{"formula": "gadolinium oxide fluoride (GdOF)", "sg": "Pnma, no. 62", "xc": "r2SCAN", "maximum local moment m_max [μB]": 6.86, "μ_0M_s [T]": 0.00, "energy of the lowest non-ferromagnetic order relative to the ferromagnetic state [meV per magnetic atom]": -2}